{"formula": "amorphous Ti20.5Nb11O68.5", "xc": "r²SCAN", "remark": "a learned potential made the glass", "static dielectric constant": 29.7}
{"formula": "amorphous Hf55Si16Al15Zr14 oxide", "xc": "r2SCAN+rVV10", "remark": "a learned potential made the glass", "ρ [g/cm^3]": 7.045, "tensile modulus [GPa]": 141, "avg. CN of cations": 5.78, "mean bond length [Å]": 2.025, "per-atom formation energy [eV per atom]": -3.51}
{"formula": "amorphous In32Zn30Zr23Hf15 oxide", "xc": "r2SCAN+rVV10", "remark": "a learned potential made the glass", "ρ [g/cm^3]": 6.718, "tensile modulus [GPa]": 117, "avg. CN of cations": 5.54, "mean bond length [Å]": 2.101, "per-atom formation energy [eV per atom]": -2.57}
{"formula": "amorphous La11Nb9.6Zr9.6Bi4.1O65.8", "xc": "r²SCAN", "remark": "a learned potential made the glass", "static dielectric constant": 24.1}
{"formula": "amorphous Sn21.1Zn8.9In4.1Hf3O63", "xc": "r2SCAN with HSE06's shift", "remark": "a learned potential made the glass", "real part of the refractive index at 633 nm": 2.061}
{"formula": "amorphous Hf11.3In11.3Sn7.5Zn7.5O62.3", "xc": "r²SCAN", "remark": "a learned potential made the glass", "static dielectric constant": 17.1}
{"formula": "amorphous Si25.9Mg11.1O63", "xc": "a learned potential", "ρ [g/cm^3]": 2.395, "atomic number density [atoms/nm³]": 71.92, "cation coordination number (average)": 4.185}
{"formula": "amorphous Si:H (70 at.% Si and 30 at.% H, density 1.919 g/cm³)", "xc": "r2SCAN with HSE06's shift", "remark": "a learned potential made the glass; this method failed a lab check: refractive index", "real part of the refractive index at 633 nm": 3.354}
{"formula": "amorphous Zr16.7Si14.7Hf2O66.7", "xc": "r2SCAN+rVV10", "remark": "a learned potential made the glass", "ρ [g/cm^3]": 4.248, "tensile modulus [GPa]": 100, "avg. CN of cations": 5.21, "mean bond length [Å]": 1.956, "per-atom formation energy [eV per atom]": -3.33}
{"formula": "amorphous Ti69Y19Zr12", "xc": "r²SCAN", "remark": "a learned potential made the glass", "ρ [g/cm^3]": 4.849, "average coordination number": 11.9, "mean bond length [Å]": 3.061, "per-atom formation energy [eV per atom]": 0.188}
{"formula": "amorphous Ti29.8Ba5.3O64.9", "xc": "r²SCAN", "remark": "a learned potential made the glass", "static dielectric constant": 25.1}
{"formula": "amorphous FeSiB (atomic ratio Fe:Si:B = 61:15:24)", "xc": "r²SCAN", "remark": "a learned potential made the glass", "ρ [g/cm^3]": 6.658, "average coordination number": 11.7, "mean bond length [Å]": 2.428, "per-atom formation energy [eV per atom]": -0.0490}
{"formula": "amorphous In18.2Hf9.5Zr8.7O63.6", "xc": "r²SCAN", "remark": "a learned potential made the glass", "static dielectric constant": 19.7}
{"formula": "amorphous Hf19.9Ta8.5Al4.2O67.4", "xc": "r2SCAN+rVV10", "remark": "a learned potential made the glass", "ρ [g/cm^3]": 8.637, "tensile modulus [GPa]": 138, "avg. CN of cations": 6.14, "mean bond length [Å]": 2.049, "per-atom formation energy [eV per atom]": -3.47}
{"formula": "amorphous Nb18Ta10.6O71.4", "xc": "r2SCAN+rVV10", "remark": "a learned potential made the glass", "avg. CN of cations": 5.49, "mean bond length [Å]": 1.954, "per-atom formation energy [eV per atom]": -2.90}
{"formula": "amorphous GeSbSe (atomic ratio Ge:Sb:Se = 31:22:47)", "xc": "r2SCAN with HSE06's shift", "remark": "a learned potential made the glass; this method failed a lab check: Tauc gap, between like materials", "calculated Tauc-plot optical bandgap [eV]": 0.652}
{"formula": "amorphous Si74C26 at 2.389 g/cm³", "xc": "r2SCAN+rVV10", "remark": "a learned potential made the glass", "tensile modulus [GPa]": 150, "mean bond length [Å]": 2.153, "per-atom formation energy [eV per atom]": 0.275, "pressure P [GPa]": -6.1}
{"formula": "amorphous GeAsTeSe (atomic ratio Ge:As:Te:Se = 21:21:9:49)", "xc": "r2SCAN with HSE06's shift", "remark": "a learned potential made the glass; this method failed a lab check: Tauc gap, between like materials", "calculated Tauc-plot optical bandgap [eV]": 1.42}
{"formula": "amorphous Al21.4La12.1Si5.4O61.1", "xc": "a learned potential", "ρ [g/cm^3]": 4.094, "atomic number density [atoms/nm³]": 72.86, "cation coordination number (average)": 5.109}
{"formula": "amorphous GeAsTe (atomic ratio Ge:As:Te = 15:22:63)", "xc": "r2SCAN with HSE06's shift", "remark": "a learned potential made the glass", "real part of the refractive index at 1550 nm": 4.369}
{"formula": "amorphous GeTeSe (atomic ratio Ge:Te:Se = 40:19.8:40.2)", "xc": "r2SCAN+D3", "remark": "a learned potential made the glass", "ΔE_form [eV per atom]": -0.0999}
{"formula": "amorphous Al77Si23 oxide", "xc": "r²SCAN", "remark": "a learned potential made the glass", "static dielectric constant": 7.32}
{"formula": "amorphous Si–Al–O–N (33.9 at.% Si, 6.5 at.% Al, 23.9 at.% O and 35.8 at.% N)", "xc": "r2SCAN with HSE06's shift", "remark": "a learned potential made the glass", "calculated Tauc-plot optical bandgap [eV]": 4.90, "real part of the refractive index at 633 nm": 1.859}
{"formula": "amorphous B35Ti33Zr32", "xc": "r²SCAN", "remark": "a learned potential made the glass", "ρ [g/cm^3]": 5.393, "average coordination number": 11.4, "mean bond length [Å]": 2.752, "per-atom formation energy [eV per atom]": -0.283}
{"formula": "amorphous Si65Sr35 oxide", "xc": "r²SCAN", "remark": "a learned potential made the glass", "static dielectric constant": 7.43}
{"formula": "amorphous Sn25.4Zn9.2Ga2.2O63.2", "xc": "r2SCAN with HSE06's shift", "remark": "a learned potential made the glass", "real part of the refractive index at 633 nm": 2.085}
{"formula": "amorphous As44Sb17Si9Se30", "xc": "r2SCAN with HSE06's shift", "remark": "a learned potential made the glass", "real part of the refractive index at 1550 nm": 3.630}
{"formula": "amorphous GeTeS (atomic ratio Ge:Te:S = 40:53:7)", "xc": "r²SCAN", "remark": "a learned potential made the glass", "static dielectric constant": 26.1}
{"formula": "amorphous Al24.7Si6.4Ti6.4O62.5", "xc": "r2SCAN+rVV10", "remark": "a learned potential made the glass", "ρ [g/cm^3]": 3.117, "tensile modulus [GPa]": 130, "avg. CN of cations": 4.60, "mean bond length [Å]": 1.806, "per-atom formation energy [eV per atom]": -3.17}
{"formula": "amorphous Ge40Se60", "xc": "r2SCAN+D3", "remark": "a learned potential made the glass", "calculated Eg (without band tails) [eV]": 1.61}
{"formula": "amorphous GeTeSe (atomic ratio Ge:Te:Se = 13:37:50)", "xc": "r²SCAN", "remark": "a learned potential made the glass", "static dielectric constant": 17.6}
{"formula": "amorphous As29Ge22Sb10Te39", "xc": "r2SCAN with HSE06's shift", "remark": "a learned potential made the glass", "real part of the refractive index at 1550 nm": 4.600}